RhCo (space group P-3m1)
functional: DFT (PBE)
formation energy per atom: 0.0 eV atom⁻¹

NaSH (space group R3m)
functional: PBE+D3(BJ)
formation energy per atom: -0.8 eV atom⁻¹
observed: NaSH (R-3m): formation enthalpy = -238.9 kJ/mol (298.15 K)

Na2Zn2CTe (space group Pmm2)
functional: DFT (PBEsol)
formation energy per atom: 0.1 eV atom⁻¹

SrAl2NbO6 (space group R32)
functional: MACE-MPA-0 (machine-learned potential)
formation energy per atom: -2.8 eV atom⁻¹